Simulation summary

bixbyite-type Y2O3(111) with 1.5 HCl per nm² adsorbed on the clean surface, 1.94 nm² cell by r2SCAN+rVV10 (remark: from a provisional projection) => average O-Y back-bond ICOHP before surface modification (bonds that stay intact, surface O that receives 1 added H) -4.43 eV, back-bond strength as mean ICOHP after modification, intact O–Y bonds of surface O bonded to 1 added H -2.64 eV